First-principles data

Li₃CeBi₂ (space group P3̄m1, No. 164), +1.5% biaxial strain parallel to (101̄0) by PET-OMat-S (machine-learned potential) -> energy relative to the unstrained structure 2.470 meV/atom, half-trace of the in-plane stress tensor (compression negative) 1.065 GPa
rhombohedral graphite (C) (space group R-3m), +2% uniaxial strain along [11-20] by SCAN+rVV10 -> energy relative to the unstrained structure 11.13 meV/atom, uniaxial stress σ (positive in tension) 20.53 GPa
As₂Se₃ (arsenic selenide) (space group C2/m, No. 12), [100] axis strained uniaxially by +1.5% by PET-OMat-S+D3(BJ) (machine-learned potential) -> energy relative to the unstrained structure 0.661 meV/atom, uniaxial stress σ (positive in tension) 0.570 GPa
2H-zinc selenide, -1% biaxial strain parallel to (112̄0) by DFT-LDA -> energy relative to the unstrained structure 1.522 meV/atom, half-trace of the in-plane stress tensor (compression negative) -1.095 GPa
MgZn₂Se₃ (space group I4̄m2, No. 119), -3% biaxial strain parallel to (001), zero out-of-plane strain by DFT (PBEsol) -> energy relative to the unstrained structure 18.51 meV/atom, half-trace of the in-plane stress tensor (compression negative) -4.327 GPa
zincblende zinc telluride, uniaxial ε_[111] = +1.5%, ε⊥ = 0 by r2SCAN meta-GGA -> energy relative to the unstrained structure 1.875 meV/atom, uniaxial stress σ (positive in tension) 1.382 GPa
AlB₂N₃ (space group Imm2, No. 44), +2% biaxial strain parallel to (010), zero out-of-plane strain by optB88-vdW -> energy relative to the unstrained structure 12.85 meV/atom, half-trace of the in-plane stress tensor (compression negative) 13.10 GPa
GaAl₅SbAs₅ (space group P3m1, No. 156), -4.5% biaxial strain parallel to (0001), zero out-of-plane strain by r2SCAN meta-GGA -> energy relative to the unstrained structure 59.11 meV/atom, half-trace of the in-plane stress tensor (compression negative) -9.670 GPa
SiGe (space group P63mc), +1% biaxial strain in the (10-10) plane, other dimensions held by GFN1-xTB (tight binding) -> energy relative to the unstrained structure 2.521 meV/atom, half-trace of the in-plane stress tensor (compression negative) 1.704 GPa
Mg₂CdZnTe₄ (space group P4̄m2, No. 115), +1% biaxial strain parallel to (110) by WC -> energy relative to the unstrained structure 0.795 meV/atom, half-trace of the in-plane stress tensor (compression negative) 0.397 GPa
scheelite-type CaMoO4 (space group I41/a), +1% biaxial strain in the (110) plane, other dimensions held by vdW-DF-C09 -> energy relative to the unstrained structure 1.570 meV/atom, half-trace of the in-plane stress tensor (compression negative) 1.936 GPa
HgBe₃S₂Se₂ (space group Pmm2, No. 25), +0.8% biaxial strain parallel to (001) by SCAN+rVV10 -> energy relative to the unstrained structure 0.850 meV/atom, half-trace of the in-plane stress tensor (compression negative) 0.959 GPa